- Ag2ZnI4 (space group Pmn21): r²SCAN and r²SCAN+rVV10 static k value 6.2
- CaMgSi₂O₆ (space group C2/c), conduction electrons: r²SCAN with spin–orbit coupling thermopower S with 1e+18 carriers/cm³ at room temperature -400 uV/K, thermopower S with 1e+19 carriers/cm³ at room temperature -210 uV/K, thermopower S with 1e+20 carriers/cm³ at room temperature -67 uV/K
- Ca2GaNbO6 (space group P21/c): r2SCAN meta-GGA average self-force constant of Ca 122 N/m, average self-force constant of Ga 253 N/m, average self-force constant of Nb 493 N/m, average self-force constant of O 198 N/m
- Sr₄RhTaO₈ (strontium rhodium tantalum oxide) (space group Cmmm): HSE06 hybrid DFT ε_inf 4.25, refraction index 2.06, Δn 0.024, sub-bandgap reflectance 0.120, electronic polarizability 24.5 Å³ per formula unit